With PET-OMAD-S (machine-learned potential), we obtain for a (11-20)-oriented rhombohedral Zr2AlN surface in R-3m (film 4.8 angstroms in thickness) a surface energy per unit area of 2.02 J/m2.

With PET-OMAD-S (machine-learned potential), we obtain for a (010)-oriented orthorhombic NbPtSi surface in Pnma (film 7.6 angstroms in thickness) a surface energy per unit area of 2.40 J/m2.

Calculations on a (10-10)-oriented hexagonal TiCoGe surface in P6_3mc (film 6.9 angstroms in thickness) with PBEsol yield a surface energy per unit area of 2.60 J/m2.

Calculations on a (110)-oriented tetragonal WMo2Cr surface in P4/mmm (film 8.7 angstroms in thickness) with r²SCAN+rVV10 yield a surface energy per unit area of 3.51 J/m2.

Calculations on a (11-20)-oriented hexagonal BaGaAl surface in P-6m2 (film 13.3 angstroms in thickness) with MACE-MPA-0 (machine-learned potential) yield a surface energy per unit area of 0.70 J/m2.

Calculations on a (010)-oriented monoclinic ZnSnPSb surface in Cc (film 4.2 angstroms in thickness) with HSE06 yield a surface energy per unit area of 0.48 J/m2.

With LDA, we obtain for the (010) surface of Ba2MgAl2As4 in C2/m (6.1 Å film) (remark: doubtful: it includes the strain energy of another functional's geometry) a surface energy per unit area of 0.99 J/m2.

Calculations on a (010)-oriented monoclinic SnTaNbO6 surface in Cm (film 3.8 angstroms in thickness) with HSE06 yield a surface energy per unit area of 0.39 J/m2.

With LDA, we obtain for a (100)-oriented orthorhombic Sc5Co2In4 surface in Pbam (film 3.7 angstroms in thickness) (remark: doubtful: it includes the strain energy of another functional's geometry) a surface energy per unit area of 1.43 J/m2.

Calculations on a (100)-oriented orthorhombic Hf2Nb2CN2 surface in Imm2 (film 6.6 angstroms in thickness) with PET-MAD-S 1.6 (machine-learned potential) yield a surface energy per unit area of 1.82 J/m2.

With PBEsol, we obtain for the (001) surface of USb in Fm-3m (15.2 Å film) (remark: doubtful) a surface energy per unit area of 0.84 J/m2.

With r²SCAN, we obtain for a (101)-oriented beta-silver cadmium iodide surface in I-42m (film 22.7 angstroms in thickness) a surface energy per unit area of 0.11 J/m2.

With PBEsol, we obtain for a (100)-oriented tetragonal Ti5PtZn2 surface in I4/mmm (film 7.6 angstroms in thickness) a surface energy per unit area of 1.97 J/m2.

In the lab, Pd (fcc, Fm-3m) shows a mean surface energy of 2.1 J/m². Calculations on a (0001)-oriented rhombohedral palladium surface in R-3m (film 20.4 angstroms in thickness) with PET-OMat-S (machine-learned potential) yield a surface energy per unit area of 1.20 J/m2.

With LDA, we obtain for the (11-20) surface of GaAl3As2Sb2 in P3m1 (4.2 Å film) (remark: doubtful: it includes the strain energy of another functional's geometry) a surface energy per unit area of 0.61 J/m2.

With SOGGA, we obtain for a (100)-oriented orthorhombic MnFe3Co2 surface in Cmmm (film 7.9 angstroms in thickness) (remark: doubtful: it includes the strain energy of another functional's geometry) a surface energy per unit area of 2.93 J/m2.